Computed values

Within MS0, SrMgZn2Ge2 (P-3m1) is found to have a D(E) averaged from about 0.2 eV below to about 0.2 eV above E_F of 0.169 states/eV per atom.
Hf2V3Pt (R-3m) (+1.5% uniaxial strain along [0001]) was studied in LDA, where its D(E) averaged from about 0.2 eV below to about 0.2 eV above E_F equals 0.824 states/eV per atom.
Within TM, Sn7C (P-43m) (+4.5% shear strain between [001] and [110]) (remark: doubtful: the cell isn't fully relaxed) is found to have a D(E) averaged from about 0.2 eV below to about 0.2 eV above E_F of 0.372 states/eV per atom, a total energy per atom referenced to zero strain of 1.954 meV per atom and a shear stress σ_s of 0.713 GPa.
Mg2La2Ag3AuIn2 (C2) was studied in LDA (remark: doubtful), where its D(E) averaged from about 0.2 eV below to about 0.2 eV above E_F equals 0.653 states/eV per atom.